DFT results

[r²SCAN] Ba2Sr3In4 (No. 164): shear modulus = 9.2 GPa, Young's modulus = 24.5 GPa, Poisson ratio = 0.32, density = 4.82 g/cm³, hydrostatic bulk modulus = 22.5 GPa, universal anisotropy index = 3.2
[r²SCAN] CrMnB (C2/m): shear modulus = 173 GPa, Young's modulus = 390 GPa, Poisson ratio = 0.13, density = 6.88 g/cm³, hydrostatic bulk modulus = 174 GPa, universal anisotropy index = 0.19
[r²SCAN] La2Rh3Ge (No. 166): shear modulus = 35.8 GPa, Young's modulus = 98.3 GPa, Poisson ratio = 0.37, density = 9.61 g/cm³, hydrostatic bulk modulus = 126 GPa, universal anisotropy index = 3.5
[r²SCAN] YPt5 (No. 191): shear modulus = 80.9 GPa, Young's modulus = 215 GPa, Poisson ratio = 0.33, density = 16.3 g/cm³, hydrostatic bulk modulus = 206 GPa, universal anisotropy index = 0.17
[r²SCAN] Mo3MnAl2C2 (No. 156): shear modulus = 116 GPa, Young's modulus = 287 GPa, Poisson ratio = 0.23, density = 6.84 g/cm³, hydrostatic bulk modulus = 180 GPa, universal anisotropy index = 0.14
[r²SCAN] Sc6SbAs3S2 (No. 12): shear modulus = 59.6 GPa, Young's modulus = 146 GPa, Poisson ratio = 0.23, density = 4.61 g/cm³, hydrostatic bulk modulus = 88.7 GPa, universal anisotropy index = 0.39
[r2SCAN+rVV10] C14H26CdN2O12 (P-1): shear modulus = 7.6 GPa, Young's modulus = 20.1 GPa, Poisson ratio = 0.32, density = 1.79 g/cm³, hydrostatic bulk modulus = 14.4 GPa, universal anisotropy index = 11
[r²SCAN] Sc2ZrAu2 (No. 127): shear modulus = 34.9 GPa, Young's modulus = 94.9 GPa, Poisson ratio = 0.36, density = 9.25 g/cm³, hydrostatic bulk modulus = 110 GPa, universal anisotropy index = 0.78